Calculated properties

According to DSH, tetragonal InGaAl2N4 (P-42m, No. 111) (+2% (001) biaxial strain, out-of-plane dimension fixed) has a theoretical band-gap energy of 3.2 eV.

At the rev-vdW-DF2 level, tetragonal Hf2TaWC4 (I4/mmm, No. 139) shows a theoretical band-gap energy of 0.0 eV.

According to MS0, Mg2ScGe (P4/mmm) has a theoretical band-gap energy of 0.0 eV.

At the r²SCANh level, monoclinic ZrTi3N4O2 (Cm, No. 8) shows a theoretical band-gap energy of 1.3 eV.

At the HSE06 hybrid DFT level, Cd3ZnSe4 (Cm) shows a theoretical band-gap energy of 1.6 eV.

At the HSE06@PBE level, K2Li2SeS (Imma) shows a theoretical band-gap energy of 3.9 eV.

According to CAM-B3LYP, monoclinic Sc2CuAgSn2S6 (Cm, No. 8) (under uniaxial strain of +2% in the [100] direction) has a theoretical band-gap energy of 4.0 eV.

According to DFT (PBEsol), trigonal In4GaAlP6 (P3m1, No. 156) has a theoretical band-gap energy of 0.7 eV.